Simulation summary

ZrMoTe4 in Cm, No. 8, two-dimensional (2D) nanosheet, 1 layer
functional: r²SCAN+rVV10
remark: doubtful: the average over energy may be far from the value at the Fermi level itself, and can even change the other way
DOS within ~0.2 eV of EF: 0.648 states/eV per atom

Y3AsS2(10-10) in P-3m1, No. 164, 13.6 Å film
functional: DFT (LDA)
DOS within ~0.2 eV of EF: 0.448 states/eV per atom

EuCuGa3 in I4mm, No. 107
functional: HISS
remark: not the ground state
DOS within ~0.2 eV of EF: 0.284 states/eV per atom
electron spin polarization in an energy window around EF: 2.72 %
largest on-site spin moment: 6.942 μB

Ir4PtAl5(110) in P4/mmm, No. 123, 4.1 Å film
functional: DFT-HSE06
DOS within ~0.2 eV of EF: 0.379 states/eV per atom

MgPdGa in Pnma, (010) surface, 4.2 Å film
functional: r²SCAN+SOC
remark: doubtful
DOS within ~0.2 eV of EF: 0.332 states/eV per atom

CoPt2Ni in R-3m, (10-10) surface, 7.7 Å film
functional: DFT-PBEsol
DOS within ~0.2 eV of EF: 1.316 states/eV per atom
electron spin polarization in an energy window around EF: -59.01 %
largest on-site spin moment: 2.038 μB

Sc4RhPd3(110) in P4/mmm, No. 123, 11.3 Å film
functional: DFT (LDA)
remark: doubtful
DOS within ~0.2 eV of EF: 0.674 states/eV per atom

Ca2Ag(100) in I4/mmm, No. 139, 7.3 Å film
functional: HISS
remark: doubtful
DOS within ~0.2 eV of EF: 0.712 states/eV per atom